{"formula": "CrAlCl6", "sg": "R-3", "xc": "PBEsol+U", "cell volume per atom [Å^3/atom]": 20.0}
{"formula": "NbTaSi2C4", "sg": "P3m1", "case": "-2.4% uniaxial strain along [11-20]", "xc": "r²SCAN+SOC", "cell volume per atom [Å^3/atom]": 12.1}